Computed values

| formula | symmetry | case | method | result |
|---|---|---|---|---|
| MgCoTi2O6 | R3 | +3.6% uniaxial strain along [1-100] | PBE | lattice parameter c 13.90 Å; density ρ 4.301 g/cm³; mean distance to the closest neighbouring atom 1.917 Å; distance from oxygen to the closest atom in its first coordination shell 1.871 Å; d_max from O to its first coordination shell 2.271 Å; mean ε_trans -1.132 % |
| orthorhombic CuHfTiP3 | Pmm2 | - | PBEsol | cell volume per atom 15.0 A^3/atom |